{"compound": "gas-phase dissociative electron attachment e⁻ + SnMe(NH2)2 → Sn(NH2)2 + CH3⁻", "method": "B2GP-PLYP-D3(BJ)//ωB97X-D3(BJ)", "remark": "not checked against measurements", "thermochemical onset at 0 K [eV]": 0.80}
{"compound": "HfF4(100)", "system": "ligand transfer F* + GeCl4 → Cl* + GeFCl3, which hands Cl to a top Hf atom (originally bonded to 6 F), 1.52 nm² cell", "method": "transition-state theory on rev-vdW-DF2//r2SCAN+rVV10", "remark": "r2SCAN+rVV10 missed its lab check on barriers; the products lie above the transition state", "base-10 logarithm of the forward rate per unoccupied site in s⁻¹, from the gas at 1 Torr, 150 °C": -3.4, "base-10 logarithm of the forward rate per unoccupied site in s⁻¹, from the gas at 1 Torr, 250 °C": -2.8, "base-10 logarithm of the forward rate per unoccupied site in s⁻¹, from the gas at 1 Torr, 350 °C": -2.3, "common logarithm of the elementary-step rate constant in s⁻¹ at 150 °C, referenced to the adsorbed state": 4.3, "common logarithm of the elementary-step rate constant in s⁻¹ at 250 °C, referenced to the adsorbed state": 5.7, "common logarithm of the elementary-step rate constant in s⁻¹ at 350 °C, referenced to the adsorbed state": 6.7}
{"compound": "interstitial H2O (molecular or as 2 OH) in a-In-Ga-Zn-O with In:Ga:Zn = 1:4:1", "system": "at a site beside a void where it rests at charge 0 as two hydroxyls, with O bonded to Ga at 2.01 Å, In at 2.11 Å, and O bonded to Ga at 1.93 Å, In at 2.33 Å", "method": "HSE", "remark": "a learned potential made the glass; not checked against measurements, and a related check on crystals missed; one site in one model", "energy change on splitting the molecule into two hydroxyl groups [eV]": -0.67}
{"compound": "the gas-phase dissociation HMe-amd → CH3NHC(CH3)NCH2 + H", "system": "parent molecule: N,N'-dimethylacetamidine", "method": "ωB97M-V//ωB97X-D3(BJ)", "remark": "not checked against measurements", "bond dissociation energy D_0 [eV]": 3.65}
{"compound": "TiSi2", "space_group": "Fddd", "system": "randomly distributed C interstitials, concentration of 2.9 per 100 host sites", "method": "GGA-PBEsol", "shortest C–C distance [angstrom]": 3.18, "minimum C–Ti nearest-neighbor distance [angstrom]": 2.36, "minimum C–Si nearest-neighbor distance [angstrom]": 1.87, "shortest Ti–Ti distance [angstrom]": 3.03, "minimum Ti–Si nearest-neighbor distance [angstrom]": 2.41, "shortest Si–Si distance [angstrom]": 2.38}
{"compound": "amorphous multicomponent oxide with In, Ga and Zn cations in a mole ratio of 1:1:2", "system": "O atom (bonded to 1 Ga and 2 Zn; 3.94 Å from the defect) at an O vacancy holding one H (charge +1; as H on metal; the missing O was bonded to 1 In, 1 Ga and 1 Zn; nearest metals Ga at 1.6 Å, In at 2.1 Å, Zn at 2.4 Å, Zn at 3.2 Å and Zn at 3.3 Å)", "method": "HSE06 on r2SCAN geometries", "remark": "such values missed their lab check; a learned potential made the glass", "¹⁷O quadrupole coupling constant (C_Q) [MHz]": 4.56}
{"compound": "one Ni atom on unsupported 1H-MoS2 monolayer with three S columns removed around a single ring", "method": "RPBE on r2SCAN+rVV10 geometries", "remark": "not checked against measurements; assumes that the spin changes freely; leaving the opening costs more", "Eb for penetration through the sheet, from the landing site [eV]": 0.96}
{"compound": "organosilicate glass (SiCOH) with 25% of its bridges as Si-CH2-Si (Si32C16O48H32 model)", "system": "one Xe atom, energetically preferred site in one glass model, centered 3.41 Å from the nearest atom of the unperturbed network, closest approach Xe–H at 3.42 Å", "method": "rev-vdW-DF2 on r2SCAN+rVV10 geometries", "remark": "not checked against measurements; the glass is a bond-switching model", "E_sol (vs. free gas, < 0 if bound) [eV]": -0.40}
{"compound": "bilayer of a-Y2O3 on top of a-SiO2", "system": "Si atom (bonded to 4 O at 1.62 to 1.66 Å; 0.2 Å into the amorphous Y2O3 from the interface) in a stack", "method": "HSE06 ΔSCF", "remark": "atoms' shifts narrowly missed their lab check; one small model of the interface; the frozen core made Si's shifts 12% too large in test molecules; includes this model's interface dipole", "silicon 2p binding energy minus its average over the interior of the amorphous SiO2 layer [eV]": -1.53}
{"compound": "gas-phase reaction HfCpCl3 + cyclo[NHSiH2NHSiH2] → Hf(NHSiH2NHSiH2(cyclo[CHCHCHCHCH]))Cl3", "system": "second reactant: a molecular model of a silazane ring of two Si; surface modeled: silicon nitride", "method": "transition-state theory with Eckart tunneling on r2SCAN-D4//ωB97X-D3(BJ)", "remark": "not checked against measurements; another of the model's groups binds in the highest saddle, which may lie too low; a structure keeps a stray imaginary mode", "base-10 logarithm of the limiting high-pressure rate constant k∞ in cm³ molecule⁻¹ s⁻¹ at 100 °C": -27.0, "base-10 logarithm of the limiting high-pressure rate constant k∞ in cm³ molecule⁻¹ s⁻¹ at 200 °C": -24.8, "base-10 logarithm of the limiting high-pressure rate constant k∞ in cm³ molecule⁻¹ s⁻¹ at 300 °C": -23.3, "base-10 logarithm of the limiting high-pressure rate constant k∞ in cm³ molecule⁻¹ s⁻¹ at 400 °C": -22.3}
{"compound": "gas-phase dissociative electron attachment e⁻ + MoCp(allyl) → MoCp + allyl⁻", "method": "ωB97M-V//ωB97X-D3(BJ)", "remark": "not checked against measurements; a ground state's spin is unsure", "thermochemical onset at 0 K [eV]": 3.27}
{"compound": "c-Si", "system": "complex of interstitial F and an Au substitutional, charge +1, spin 1/2, about Cs symmetry, nucleus: Au with 6 Si at 2.44 to 2.91 Å and 1 F at 2.57 Å, part of the defect, 2.46 Å from the atom with the most spin", "method": "HSE", "remark": "transition-metal guests' couplings missed their lab check", "¹⁹⁷Au principal hyperfine coupling constant of smallest magnitude [MHz]": -42.3, "¹⁹⁷Au principal hyperfine coupling constant of intermediate magnitude [MHz]": -85.7, "largest-magnitude ¹⁹⁷Au hyperfine A-tensor eigenvalue [MHz]": -87.6, "core-polarization part of the isotropic ¹⁹⁷Au hyperfine coupling [MHz]": -3.19}
{"compound": "the aqueous cleavage of the Si-Si bond of SiH2(SiH3)-SiH3 (a cluster model of silicon) by OH⁻ with N(CH3)4⁺", "system": "3 further explicit waters, etchant at 1 mol/L, its parts already together, associative path", "method": "PBE0-D3(BJ)/SMD//B3LYP-D4", "remark": "this method missed its lab check", "overall free-energy barrier ΔG‡ (25 °C, largest climb from the reactants or any earlier minimum) [kJ/mol]": 59.7, "lg(k/s⁻¹) per bond from Eyring theory at 25 °C and c(preassociated etchant) = 1 mol/L": 2.3}
{"compound": "Heusler Ni2HfGa", "system": "relaxed using the r2SCAN functional", "method": "HSE06 + Boltzmann transport with a constant mean free path", "remark": "the same calculation in r2SCAN missed its lab check; the mean Hall coefficient's sign depends on the scattering that is assumed", "ordinary RH at 295 K (low-field limit, negative if electron-like) [×10⁻¹⁰ m³/C]": 0.166}
{"compound": "ordered In0.125Al0.875N", "space_group": "Cm", "system": "Y replacing In, chemically ordered alloy", "method": "HSE", "300 K emission peak width (FWHM) for capture of a CBM electron by the +1 charge state [eV]": 0.57}
{"compound": "a-InGaZnO4 at a low density of 5.24 g/cm³", "system": "Zn atom (with a share of the trapped electrons; neighbours O at 1.94 and 1.99 Å; nearest metal Ga at 2.46 Å; 3.83 Å from the defect) at interstitial H (charge -1; as a hydroxyl; nearest metals Zn at 2.7 Å, In at 2.7 Å, Ga at 3.0 Å, Ga at 3.1 Å and In at 3.2 Å)", "method": "r2SCAN ΔSCF", "remark": "not checked against measurements; a learned potential made the glass; metals trap two of the electrons, and in HSE06 such forms are almost never as stable as charge +1; includes a lasting rearrangement of the glass; without the cell's charged background, about 0.2 eV higher per unit of positive charge", "core-electron binding energy shift ΔCEBE of Zn 2p from the Zn mean in the defect-free film [eV]": 0.64}
{"compound": "perovskite BaTiO3 with 2 Ga for Ti and 1 O vacancy in 8 formula units", "system": "lowest arrangement found, stress-free, space group P4mm, pseudocubic axes a ≤ b ≤ c", "method": "DFT-LDA", "remark": "not checked against measurements; the cell is polar, so this may be a frozen ferroelectric's response; includes local shifts around the defects", "polarization P from ionic displacements and formal charges [μC/cm2]": 12.6}
{"compound": "the reaction Rh(MeCp)(chd)* → Rh(cyclo[CH2CHCHCHCHCH])(MeCp)* + H* on Rh(211)", "system": "chd: 1,3-cyclohexadiene", "method": "r2SCAN+rVV10//rev-vdW-DF2", "remark": "this method puts whole depositions too far uphill; a bond is so stretched that an adsorbate may be little more than its pieces; the slab's lower magnetic state isn't used", "reaction energy E_rxn, non-interacting separate adsorbates [eV]": -2.30}
{"compound": "amorphous multicomponent oxide with In, Ga and Zn cations in a mole ratio of 4:2:3", "system": "O atom (bonded to 1 In, 1 Ga and 2 Zn; 2.93 Å from the defect) at an O vacancy (charge +2; the missing O was bonded to 2 In and 1 Ga; nearest metals In at 2.3 Å, In at 2.3 Å, Ga at 2.4 Å, Zn at 2.6 Å and Zn at 3.4 Å)", "method": "HSE06 on r2SCAN geometries", "remark": "such values missed their lab check; a learned potential made the glass; the sign means little, as η is near 1", "¹⁷O quadrupole coupling constant (C_Q) [MHz]": -3.83}
{"compound": "an extra Ga atom in porous organosilicate glass (SiCOH) with two methyl groups to three Si", "system": "charge +1, mean over cells", "method": "r2SCAN+rVV10 on r2SCAN geometries", "remark": "not checked against measurements; the glass is a bond-switching model", "barrier to diffuse 10 Å from its lowest-energy site [eV]": 0.50}
{"compound": "dissociation of adsorbed CH3CH(CH3)CH3 into adsorbed CH3CH(CH2)CH3 and H on the Al/Ni-terminated NiAl(110) surface", "method": "harmonic transition-state theory on RPBE//rev-vdW-DF2", "remark": "the reactant is unbound in this method, so this means little", "log10(kf/s⁻¹) at 200 °C": -3.5, "log10(kf/s⁻¹) at 300 °C": -0.8, "log10(kf/s⁻¹) at 400 °C": 1.2}
{"compound": "reaction Al(CH3CH(CH2)CH3)(N(CH3)2)* → Al(CH3CH(CH2)CH3)* + N(CH3)2* on Al-terminated γ-TiAl(110)", "method": "optB88-vdW//rev-vdW-DF2", "remark": "this method puts whole depositions too far uphill", "reaction energy E_rxn, non-interacting separate adsorbates [eV]": 0.24}
{"compound": "copper cluster (n = 2) on a monolayer WS2 support", "system": "lowest-energy flat-lying configuration", "method": "r2SCAN+rVV10", "shortest Cu-Cu bond length in the cluster [angstrom]": 2.31, "nearest-neighbour distance to surface S [angstrom]": 2.30, "qB(cluster) [e]": 0.44, "net Hirshfeld spin moment of the cluster [Bohr magnetons]": 0.0, "adhesion energy of the cluster to the support, without cluster relaxation energy (positive = attractive) [eV]": 1.49}
{"compound": "junction of (110)-oriented bcc Ta with (111)-oriented fcc Cu", "system": "energetically best of 3 small realizations, bottom/top, coincidence cell of 10:14 surface cells, strained by ≤ 1.6%, close-packed directions 9° apart, ≈50% of atoms swapped at random between the two planes in contact", "method": "PBEsol + SOC + Landauer transport", "remark": "the same calculation in r2SCAN missed its lab check on sharp joins of pure metals; the mixing is imposed, and needn't be stable", "specific resistance (resistance × area) [fΩ m²]": 1.08, "1 − T̄ for electrons incident from the lower Ta (T̄ = mean transmission probability) [%]": 68.6, "average electron reflection coefficient, incident from the top Cu [%]": 50.6, "Landauer conductance per unit area [×10¹⁵ S/m²]": 0.5507}